Computed values

| compound | space group | functional | total magnetic moment per atom [μB/atom] |
|---|---|---|---|
| ZrPt2Cu | No. 59 | r2SCAN | 0.0 |
| Mg2Ti3Pt23 | No. 99 | r2SCAN | 0.0 |